Computed values

r2SCAN run on HfTa2Co9 (space group P-3m1) finished: density = 12.24 g/cm³, energy above competing phases = 82 meV/atom, cohesive energy = 5.47 eV/atom, states at Fermi level = 0.85 per eV per atom
r2SCAN run on Ba5Nb5O14 (barium niobium oxide) (space group #10) finished: density = 6.63 g/cm³, energy above competing phases = 69 meV/atom, cohesive energy = 6.39 eV/atom, states at Fermi level = 0.26 per eV per atom
r2SCAN run on SrMn2Co2Al2Ge2 (space group #99) finished: density = 5.89 g/cm³, energy above competing phases = 164 meV/atom, cohesive energy = 3.99 eV/atom, states at Fermi level = 0.40 per eV per atom
r2SCAN run on Pt3AlO2 (platinum aluminum oxide) (space group #164) finished: density = 14.81 g/cm³, cohesive energy = 5.80 eV/atom, states at Fermi level = 0.638 per eV per atom
r2SCAN+rVV10 run on Sn(OH)Br (space group R3m) finished: density = 4.52 g/cm³, energy above competing phases = 148 meV/atom, cohesive energy = 3.47 eV/atom
r2SCAN run on Cr3BC (space group #62) finished: density = 6.32 g/cm³, cohesive energy = 4.92 eV/atom, states at Fermi level = 0.609 per eV per atom
r2SCAN+rVV10 run on ScTaO3S (space group #12) finished: density = 6.35 g/cm³, cohesive energy = 7.00 eV/atom
r2SCAN+rVV10 run on Ru2IrO7 (space group P21/c) finished: density = 7.67 g/cm³, energy above competing phases = 27 meV/atom, cohesive energy = 5.12 eV/atom, states at Fermi level = 0.47 per eV per atom
r2SCAN+U+rVV10 run on TiW2O6 (titanium tungsten oxide) (space group #136) finished: density = 8.43 g/cm³, energy above competing phases = 14 meV/atom
r2SCAN run on WMo2N6 (tungsten molybdenum nitride) (space group #141) finished: density = 3.33 g/cm³, energy above competing phases = 275 meV/atom, cohesive energy = 5.50 eV/atom
r2SCAN+rVV10 run on PO2 (space group Cm) finished: density = 2.81 g/cm³, cohesive energy = 5.06 eV/atom; vs lab value: P2O4 (phase not stated): density = 2.54 g/cm³ (molecular formula P4O8)
r2SCAN run on LiNbCrB6 (lithium niobium chromium boride) (space group #194) finished: density = 4.82 g/cm³, energy above competing phases = 10 meV/atom, cohesive energy = 5.90 eV/atom, states at Fermi level = 0.09 per eV per atom
r2SCAN run on YRhTiO5 (yttrium rhodium titanium oxide) (space group #36) finished: density = 5.90 g/cm³, energy above competing phases = 157 meV/atom, cohesive energy = 6.19 eV/atom
r2SCAN run on Mn-Co-Ni compound Mn2CoNi2 (space group #12) finished: density = 8.10 g/cm³, energy above competing phases = 126 meV/atom, cohesive energy = 4.21 eV/atom, states at Fermi level = 0.62 per eV per atom
r2SCAN run on LaScSiO5 (space group #2) finished: density = 4.69 g/cm³, cohesive energy = 6.93 eV/atom
r2SCAN+rVV10 run on Bi2GaSnTe6 (bismuth gallium tin telluride) (space group #156) finished: density = 6.79 g/cm³, energy above competing phases = 48 meV/atom, cohesive energy = 2.91 eV/atom, states at Fermi level = 0.28 per eV per atom